Calculated properties

Formula & Theory & Remark & Result \\
\hline
single Ru atom adsorbed on a pseudomorphic Ni bilayer on Cu(111) & transition-state theory on PBEsol & not checked against measurements; the added element's arrangement is assumed; only a scale, as the barrier is under 3 kT & rate constant k$_{hop}$(250 °C) per path, easiest direction 2e+11 s⁻¹; rate constant k$_{hop}$(400 °C) per path, easiest direction 3.6e+11 s⁻¹ \\
Mn/Ta(110) (single adatom) & transition-state theory on PBEsol with r2SCAN+rVV10's prefactor & the same calculation in r2SCAN+rVV10 missed its lab check on barriers & rate constant k$_{hop}$(25 °C) per path, easiest direction 470000 s⁻¹; rate constant k$_{hop}$(100 °C) per path, easiest direction 1.1e+07 s⁻¹; rate constant k$_{hop}$(250 °C) per path, easiest direction 3.7e+08 s⁻¹; rate constant k$_{hop}$(400 °C) per path, easiest direction 2.7e+09 s⁻¹ \\
a single Cu adatom on two layers of pseudomorphic Cu on Ru(0001) & transition-state theory on PBEsol with r2SCAN+rVV10's prefactor & not checked against measurements; the added element's arrangement is assumed; only a scale, as the barrier is under 3 kT & rate constant k$_{hop}$(25 °C) per path, easiest direction 4.8e+11 s⁻¹; rate constant k$_{hop}$(100 °C) per path, easiest direction 6.6e+11 s⁻¹; rate constant k$_{hop}$(250 °C) per path, easiest direction 9.4e+11 s⁻¹; rate constant k$_{hop}$(400 °C) per path, easiest direction 1.1e+12 s⁻¹ \\
single adsorbed W atom on W(110) surface-alloyed with Pd to 25% of the top layer & transition-state theory on PBEsol with r2SCAN+rVV10's prefactor & not checked against measurements; the added element's arrangement is assumed & rate constant k$_{hop}$(25 °C) per path, easiest direction 6.6e-13 s⁻¹; rate constant k$_{hop}$(100 °C) per path, easiest direction 5.4e-08 s⁻¹; rate constant k$_{hop}$(250 °C) per path, easiest direction 0.022 s⁻¹; rate constant k$_{hop}$(400 °C) per path, easiest direction 28 s⁻¹ \\
a single Mo adatom on Mo(100) & transition-state theory on PBEsol & the same calculation in r2SCAN+rVV10 missed its lab check on barriers; probably depends on the cell's size & rate constant k$_{hop}$(25 °C) per path, easiest direction 6.9e-22 s⁻¹; rate constant k$_{hop}$(100 °C) per path, easiest direction 4e-15 s⁻¹; rate constant k$_{hop}$(250 °C) per path, easiest direction 2.1e-07 s⁻¹; rate constant k$_{hop}$(400 °C) per path, easiest direction 0.0039 s⁻¹ \\